Simulation summary

Within PBEsol ΔSCF on r2SCAN+rVV10 geometries, a surface In atom (bonded to 5 O, and to O of the adsorbate; 1.6 Å below the adsorbate-free surface's top heavy atom) beside reacted acetylacetone (enol) (split into C5H7O2 (on In) and H (on O)) on surface-fluorinated bixbyite In2O3(111) (3.4 F_br/nm²) (at a coverage of 0.56/nm²) (remark: its lab check passed, but had no case like this; other products may be lower) is found to have an indium 3d5/2 core-electron binding energy shift (ΔCEBE) from the same level in the substrate of 0.17 eV.